Computed values

* monoclinic lanthanum gallium nitride (La2GaN3) in C2/c, no. 15: PBEsol volume 15.2 Å^3/atom
* monoclinic WMo2S5Te in Cm, no. 8: vdW-DF-cx effective mass of electrons 0.66 m_e
* orthorhombic titanium iron arsenide (Ti4Fe2As3) in Amm2, no. 38: SOGGA (remark: doubtful: it includes the strain energy of another functional's geometry) formation energy from the elements -0.80 eV per atom
* rhombohedral Y2VIr3 intermetallic in R-3m, no. 166: HSE06 calculated VBM–CBM gap 0.00 eV
* ScTiIr in P31m: r²SCAN DOS within ~0.4 eV of EF 0.989 states/eV per atom
* rhombohedral potassium sodium lead bromide (KNaPb2Br6) in R3, no. 146, point defect Na_Pb^{0} (site 1 of 2), 30-atom supercell, elemental reference states: HSE06 (remark: doubtful: it includes the strain energy of another functional's geometry) formation enthalpy 0.41 eV
* HfTiNi2Ge4 in P4mm, Zr substituting for Hf, 1 in 4: HSE06 substitution energy -0.32 eV
* Rb2CuTaSe4 in P-1, Cd substituting for Cu, 1 in 4: HSE06 (remark: doubtful: the cell isn't fully relaxed) calculated largest gap near EF 2.037 eV, calculated energy separation between the highest filled and lowest empty states 0.691 eV, net spin magnetization integrated over the cell 1 Bohr magnetons, largest single-site spin moment (m_max) 0.439 Bohr magnetons